Simulation summary

1. Mn2FeCoPd2Ni10 in I4/mmm, No. 139: PBEsol total magnetic moment per atom 1.16 Bohr magnetons per atom
2. VSnS3Se in P21/m, No. 11: revPBE total magnetic moment per atom 0.14 Bohr magnetons per atom